Simulation summary

With r2SCAN, we obtain for a (31-1) slab of Sc3S4 [C2/m, monoclinic] a γ_surf of 0.56 J/m2.
Calculations on a (010) slab of CaPrMgFeO6 [P21, monoclinic] with r2SCAN (remark: may be polar) yield a γ_surf of 1.52 J/m2.
Calculations on a (01-14) slab of Mg5Ag5Sb [P3m1, trigonal] with r2SCAN+rVV10 yield a γ_surf of 0.94 J/m2.
Calculations on the (0001) surface of Y7In2CN4 [P-3m1] with r2SCAN yield a γ_surf of 1.24 J/m2.
Calculations on a (121) slab of Sc2In8O11 [I4/m, tetragonal] with r2SCAN yield a γ_surf of 0.70 J/m2.
With r2SCAN, we obtain for a (001) slab of NaAu2Tl [Pmma, orthorhombic] a γ_surf of 0.34 J/m2.
With r2SCAN, we obtain for a (031) slab of Mg2CdGa2Sb2Se3 [Imm2, orthorhombic] a γ_surf of 0.63 J/m2.
Calculations on the (0001) surface of BiInSe2 [R-3m] with r2SCAN yield a γ_surf of 0.17 J/m2.